ωB97M(2)//PBE0-D3(BJ) predicts that the gas-phase reaction P(OMe)3 → P(OMe)2 + OMe (remark: not checked against measurements) has a bond dissociation enthalpy, ΔH_298 of 390.1 kJ mol⁻¹.
ωB97M-V//PBE0-D3(BJ) gives the gas-phase reaction ZnCl(OH) → Zn(OH) + Cl a bond dissociation enthalpy, ΔH_298 of 439.5 kJ mol⁻¹, a ΔG_r at 298 K and 1 bar of 401 kJ mol⁻¹, a ΔG_r at 500 K and 1 bar of 374 kJ mol⁻¹ and a ΔG_r at 700 K and 1 bar of 348 kJ mol⁻¹.
r2SCAN-D4//PBE0-D3(BJ) gives the gas-phase reaction GeF2(OH)2 → GeF(OH)2 + F a bond dissociation enthalpy, ΔH_298 of 515.8 kJ mol⁻¹.
PBE0-D3(BJ) gives the gas-phase reaction Te(NiPr2)2 → Te(NiPr2) + NiPr2 (remark: not checked against measurements) a bond dissociation enthalpy, ΔH_298 of 152.5 kJ mol⁻¹ and a reaction entropy at a temperature of 298 K and a pressure of 1 bar of 207 J/(mol K).
CCSD(T)//PBE0-D3(BJ) predicts that the gas-phase reaction AsMe2(NEt2) → AsMe2 + NEt2 (remark: not checked against measurements) has a bond dissociation enthalpy, ΔH_298 of 238.3 kJ mol⁻¹.
r2SCAN-D4//PBE0-D3(BJ) predicts that the gas-phase reaction AlHEt2 → AlEt2 + H (remark: not checked against measurements) has a bond dissociation enthalpy, ΔH_298 of 337.9 kJ mol⁻¹.
PBE0-D3(BJ) gives the gas-phase reaction Zr(NH2)(OMe)3 → Zr(NH2)(OMe)2 + OMe (remark: not checked against measurements) a bond dissociation enthalpy, ΔH_298 of 446.4 kJ mol⁻¹ and a reaction entropy at a temperature of 298 K and a pressure of 1 bar of 171 J/(mol K).
CCSD(T)//PBE0-D3(BJ) predicts that the gas-phase reaction SiCpF3 → SiCpF2 + F has a bond dissociation enthalpy, ΔH_298 of 681.1 kJ mol⁻¹.